First-principles data

Q: What does DFT (PBEsol) give for the (110) surface of zircon-type ScPO4 [I41/amd] (4.7 Å film)?
A: The electron affinity (EA) is 3.64 eV.